formula	space group	theory	result
Cs2SrSn2Se2S2	C2/m, monoclinic	r2SCAN meta-GGA	theoretical E_gap 1.32 eV
Sr2AuBi	Fm-3m	r2SCAN meta-GGA	theoretical min. direct gap 0.779 eV